cubic MgHf3N4 (space group Pm-3m, no. 221) by r2SCAN meta-GGA => enthalpy of formation -1.83 eV atom⁻¹
Li2CaSiO4 (space group I-42m) by r2SCAN+rVV10 => modulus of rigidity (G) 63 GPa, Young's modulus of elasticity 158 GPa
wurtz-stannite AgCd2GaS4 by r2SCAN+rVV10 => BTE-calculated LTC along the a axis at 300 K using r2SCAN 1.80 W/mK, b-axis lattice thermal conductivity at 300 K from the Boltzmann transport equation with r2SCAN 1.62 W/mK, c-axis lattice thermal conductivity at 300 K from the Boltzmann transport equation with r2SCAN 1.89 W/mK, Λ_50 at 300 K (phonon BTE, r2SCAN) 64.9 nm, average LTC at 300 K excluding isotope scattering, from r2SCAN Boltzmann transport calculations 1.78 W/mK, relative weight of four-phonon processes in the scattering of heat-conducting phonons at 300 K from r2SCAN with van der Waals interactions 26.8 %
hexagonal MnOs (space group P-6m2, no. 187), j: 1.2, double counting: fixed, bands: r2scan, kelvin: 600, wavelength: 5000 by r2SCAN+DMFT at 600 K with J = 1.2 eV and a fixed double counting, paramagnetic, from the conductivity under 0.5 eV => DMFT plasma energy from the partial conductivity sum rule with a cutoff of 0.5 eV 5.60 eV
orthorhombic Ba4CaCu2O6(CO3) (space group Amm2, no. 38), element: O, site: O6 by the Bethe-Salpeter equation for an X-ray absorption spectrum (on r2SCAN's bands) => X-ray absorption cross section at the first maximum of the oxygen K edge from the Bethe–Salpeter equation 1.65 Mb
La3Ni2In7 (space group Cmmm) by isotropic Eliashberg theory in r2SCAN => superconducting critical temperature T_c from the isotropic Eliashberg equations 1.3 K
orthorhombic ZrGeSi (space group Cmcm, no. 63) by r2SCAN meta-GGA => net magnetization 0.00 μB per atom
NaTa3N5 (space group Cmcm), (110) surface by r2SCAN meta-GGA => E_vac − E_F 2.14 eV
monoclinic AgZnGaTe3 (space group Cm, no. 8) by HSE06 hybrid DFT => calculated smallest direct gap 0.93 eV
orthorhombic TlSn2Te3 (space group Immm, no. 71) by r2SCAN+rVV10 => net magnetization 0.00 μB per atom
monoclinic zirconium trisulfide (ZrS3) (space group P2_1/m, no. 11) by HSE06, on the structure from r2SCAN+rVV10 => HSE06 electronic dielectric constant 6.53
orthorhombic SrCa2CdO4 (space group Cmmm, no. 65) by Boltzmann equation in r2SCAN => r2SCAN BTE coherent share of κ_lat at 300 K 3.90 %, ratio of maximum to minimum directional lattice thermal conductivity at 300 K from the Boltzmann transport equation with the r2SCAN functional 1.38, smallest eigenvalue of the κ_L tensor at 300 K (r2SCAN-BTE) 6.54 W/mK, average frequency-normalised phonon broadening at 300 K at the r2SCAN level 2.7 %, direction-averaged lattice contribution to the thermal conductivity at 300 K from Boltzmann transport theory at the r2SCAN level 7.77 W/mK